## hafnium cobalt silicide (HfCoSi) (space group Pnma, #62), W-for-Hf substitution (W_Hf), 12.5% W
DFT (r2SCAN) results
lattice constant a: 6.299 Å
lattice constant b: 3.769 Å
lattice constant c: 7.042 Å
mean distance from the doped site to its 16 nearest neighbours: 2.915 Å
change in volume per atom: -2.002 %

## Zr2O (space group P42/mnm), (001) surface, 8.1 Å film
DFT (PBEsol) results
surface energy: 1.96 J/m²

## rhodium germanide (Rh5Ge3) (space group Pbam, #55), (1 0 0)-oriented surface, 5.4 Å film
hybrid DFT (HSE06) results
remark: doubtful: it includes the strain energy of another functional's geometry
surface energy: 1.76 J/m²

## beryllium silver tin selenide (BeAg2SnSe4) (space group I-4, #82)
SCAN+rVV10 results
remark: doubtful: it includes the strain energy of another functional's geometry
formation energy: -0.39 eV per atom